Calculated properties

Within r2SCAN+rVV10, tetragonal ordered Sn0.5Si0.5Se2 (space group I-4) is found to have a net moment of 0.00 μB per atom.
The (101) face of monoclinic Be2CuPt (space group P2_1) was studied in r2SCAN, where its surface energy equals 1.70 J/m².
The (210) surface of HfNiP (space group Pnma) was studied in r2SCAN, where its adsorption energy of whole CH4 in r2SCAN equals -0.32 eV.
Within derived from HSE06, and from the study of self-trapping (r2SCAN+rVV10, with the carrier's self-interaction removed), SiOS (space group C2) is found to have a calculated band gap less the depth of the self-trapped hole's level of 4.36 eV.
Cd4SeS3 (space group Pm-3m) was studied in HSE06, where its calculated least direct gap equals 1.72 eV and its calculated band gap with spin-orbit coupling equals 0.70 eV.
The (100) face of tetragonal Al2LiSbTe2 (space group I-4m2) was studied in band alignment in G0W0 (on r2SCAN's bands), where its ionisation energy by G0W0 equals 6.23 eV and its electron affinity by G0W0 equals 3.75 eV.
Within r2SCAN, Li2Nb3O6 (space group P-31m) is found to have an energy of formation of -2.58 eV per atom.
Within r2SCAN+rVV10, monoclinic Sn3GaCuMgAs6 (space group P2_1) is found to have a bulk modulus of 59 GPa.
Within r2SCAN+rVV10, the (10-10) face of hexagonal LaTeF (space group P6_3/mmc) is found to have a surface energy of 0.65 J/m².
Within G0W0 from r2SCAN, trigonal InGeAsO6 (space group P321) is found to have a calculated band gap by G0W0 of 4.29 eV.
rhombohedral Ga4Ni3 (space group R-3m) was studied in r2SCAN, where its net moment equals 0.00 μB per atom.
monoclinic copper(II) metasilicate (space group P2/m) was studied in r2SCAN+U, where its net moment equals 0.00 μB per atom.